Calculated properties

PET-OMat-S (machine-learned potential) predicts that the Ti-Mo-Co-Pt compound TiMoCo3Pt3 (P-4m2, #115) has a bulk modulus B0 of 211 GPa.